{"compound": "NiCo2", "space_group": "I41/amd, #141", "method": "HSE", "remark": "doubtful: it includes the strain energy of another functional's geometry", "ΔHf [eV per atom]": 0.0}
{"compound": "WLa2N4(010)", "space_group": "Fddd, #70", "system": "5.3 Å thick layer", "method": "HSE", "surface energy per unit area [J m⁻²]": 1.1}